DFT results

Crystal	Symmetry	Case	Method	Remark	Lowest resonant phonon-scattering frequency (sharp or broad, from the scattering phase shifts) [THz]
4H-SiC	P6_3mc	Si-site Fe, 4H structure, defect on Si_h with net charge +2 and 2 unpaired electrons	PBEsol (partly with r²SCAN force constants) + T-matrix	not checked against measurements; the defect's scattering is probably a little low; a charged defect's resonance can depend on the cell's size; leaves out scattering by the defect's spin or reorientation; from a small supercell, whose images affect the defect strongly; sensitive to a small gap between the defect's levels	6.8